First-principles data

Within HSE06@PBE, β-cristobalite silicon(IV) oxide [I-42d] (under biaxial strain of +1% in the (001) plane) is found to have a calculated band gap of 7.57 eV. Experiment gives unstrained SiO2 (phase not stated) a band gap of 9.0 eV (300 K).
half-Heusler titanium cobalt antimonide (at 8 gigapascals) was studied in GW (G0W0@PBE), where its calculated band gap equals 1.41 eV.